Calculated properties

transition-state theory on rev-vdW-DF2//r²SCAN+rVV10 gives bis(cyclopentadienyl)dihydridomolybdenum adsorbed on a full inhibitor layer of (dimethylamino)trimethylsilane (bound by SiMe3(NMe2) + H* → SiC3H9* + C2H7N; 2.8 per nm²) on a-SiO2 with a surface OH coverage of 4.1 per nm² (cell footprint 1.45 nm², gas pressure set to 10 Pa) (remark: not checked against measurements; one patch of a glass that a learned potential made; the slab has a lower form; with estimated vibrations) a log10 of the equilibrium fractional coverage by the intact molecule, ignoring reactions (250 °C) of -9.0.